Within DFT (r2SCAN), the (110) face of CoSbS (cobalt antimony sulfide) [#198] (terminated by CoSbS over Co, from the bulk band edges) is found to have an ionization potential of 5.46 eV.
V_Ca in CaIr2P2 [#154] (Δμ at the growth limit of lowest defect ΔH_f) was studied in r²SCAN with HSE06 band edges (remark: further charges may be stable), where its formation energy with Fermi level in mid gap equals 1.00 eV.
Sb_Sn in Mg2SnSiAs4 [#82] (Δμ at the growth limit of lowest defect ΔH_f) was studied in r²SCAN+rVV10 with HSE06 band edges, where its formation energy with Fermi level in mid gap equals 0.81 eV.
Within DFT (r2SCAN), neutral V_Bi in Rh3Bi2Se2 [#12] (under Bi-rich conditions, 4i site with fractional coordinates 0.48, 0, 0.21) is found to have a formation energy of 1.61 eV.
The (001) face of C6H3B3F9K3 [#2] (terminated by F over F and B) was studied in r²SCAN+rVV10, where its computed gap at face equals 4.96 eV.
Within DFT (r2SCAN), dilute B_Se in Ti3Se4 [#12] (remark: with a chemical potential of -1.81 eV for the replaced atom) is found to have a heat of solution from its element of 1.07 eV.
WTe2 (tungsten telluride) [#194] was studied in r²SCAN+rVV10, where its exfoliation energy equals 23.0 meV/Å², its exfoliation energy equals 83 meV/atom, its layer ionisation energy equals 4.88 eV and its layer electron affinity equals 3.71 eV.
Within DFT (r2SCAN), the (10-10) face of TbAuGe [#186] (terminated by AuGe over 2 Tb) is found to have a tensile surface stress averaged over directions of 1.5 N/m.
Within DFT (r2SCAN), the (10-11) face of BaCu2SnS4 (copper barium tin sulfide) [#152] (terminated by half a plane of Ba over S) is found to have an outer atoms move out from slab middle (Ba) of -0.20 Å.
Neutral V_Ge in Ca5Ge4 [#12] (under Ge-rich conditions, 4i site with fractional coordinates 0.39, 0, 0.39) was studied in DFT (r2SCAN), where its formation energy equals 1.81 eV.
The (0001) face of Ag2PtF6 [#148] (terminated by 3 F over Ag, from the bulk band edges) was studied in r²SCAN+rVV10, where its electron affinity equals 5.07 eV.
Within r²SCAN with HSE06 band edges, Al_Hf in BaHfN2 [#129] is found to have a zero phonon line (electron capture at charge 0) of 1.57 eV, a relaxation energy (electron capture at charge 0) of 0.56 eV, a mean phonon energy (electron capture at charge 0) of 45 meV, a lower bound on the Huang Rhys factor (electron capture at charge 0) of 12.4, a classical barrier to nonradiative capture (electron capture at charge 0) of 0.46 eV and an emission peak if radiative (electron capture at charge 0) of 1.02 eV.
The (010) face of Al10Ge2O19 [#36] (terminated by AlO2 over Al, from the bulk band edges) was studied in hybrid DFT (HSE06), where its ionization potential equals 8.68 eV.
Within DFT (r2SCAN), the (10-10) face of MnNiAs [#189] (terminated by Mn over As) is found to have a tensile surface stress averaged over directions of 1.9 N/m.
V_Si in SrMg3SiN4 [#88] was studied in r²SCAN with HSE06 band edges, where its transition level above valence band (-1/-2) equals 1.87 eV, its transition level below conduction band (-1/-2) equals 1.90 eV, its transition level above valence band (-3/-4) equals 2.55 eV and its transition level below conduction band (-3/-4) equals 1.21 eV.
Zr_Sr in Sr2Zr7O16 [#148] was studied in r²SCAN with HSE06 band edges (remark: further charges may be stable), where its transition level above valence band (+2/0) equals 4.29 eV and its transition level below conduction band (+2/0) equals 1.38 eV.
The (010) face of SbSe2 [#12] (terminated by SbSe2 over SbSe2, from the bulk band edges) was studied in r²SCAN+rVV10, where its electron affinity equals 4.31 eV.
V_Te in Ag2Al2Te3S [#5] (2a (0, 0.7, 0)) was studied in r²SCAN+rVV10 with HSE06 band edges, where its unpaired electrons (charge +2) equals 0.00, its unpaired electrons (charge 0) equals 0.00, its unpaired electrons (charge -1) equals 1 and its unpaired electrons (charge -2) equals 0.00.
The (001) face of Na2CuV2O4F6·2H2O [#14] (terminated by H over H and O) was studied in DFT (r2SCAN), where its outer atoms move out from slab middle (H) equals -0.35 Å.
The (100) face of YCuAgIn [#216] (terminated by half a plane of CuAg over YIn) was studied in DFT (r2SCAN), where its mean surface energy equals 1.29 J/m² and its mean tensile surface stress averaged over directions equals 1.1 N/m.
A Nb_Zr-Mg_Zr pair in baddeleyite (zirconium oxide) was studied in hybrid DFT (HSE06), where its transition level above valence band (-1/-2) equals 4.24 eV, its transition level below conduction band (-1/-2) equals 0.96 eV, its transition level above valence band (-2/-3) equals 4.83 eV and its transition level below conduction band (-2/-3) equals 0.38 eV.
Within r²SCAN with HSE06 band edges, La_Ca in CaInF5 [#15] is found to have a zero phonon line (hole capture at charge 0) of 5.65 eV, a relaxation energy (hole capture at charge 0) of 2.40 eV, a mean phonon energy (hole capture at charge 0) of 43 meV, a lower bound on the Huang Rhys factor (hole capture at charge 0) of 55.7, a classical barrier to nonradiative capture (hole capture at charge 0) of 1.10 eV and an emission peak if radiative (hole capture at charge 0) of 3.25 eV.
Within hybrid DFT (HSE06), the (100) face of BaV(PO4)2 [#12] (terminated by O over O, from the bulk band edges) is found to have an ionization potential of 8.85 eV.
F on Te's site in alpha-GeTe [R3m] was studied in r²SCAN+rVV10 with HSE06 band edges, where its transition level above valence band (+1/-1) equals 0.56 eV and its transition level below conduction band (+1/-1) equals 0.16 eV.